DFT results

DFT-PBEsol gives TiIrO4 (Cmmm) an electronic density of states near the Fermi level (within about 0.4 eV) of 0.363 states/eV per atom, a polycrystalline shear modulus in the Voigt-Reuss-Hill approximation of 99.82 GPa, a Young's modulus (Voigt–Reuss–Hill average) of 265.6 GPa and a ν_VRH of 0.331.
LAK predicts that a sheet of AsGaSe₂Te (Cm) (1 layer) (remark: doubtful) has an IP of 5.38 eV.
DFT-PBE gives Bi substituting for Pb (site 1 of 2) in Pb6SeS5 (C2/m) (16.7% Bi) (remark: doubtful) a unit-cell parameter a of 7.362 Å and a c lattice constant of 7.489 Å.
DFT (LDA) gives Al₂Ga₄P₃As₃ (Cm) an electron band mass of 0.11 m₀.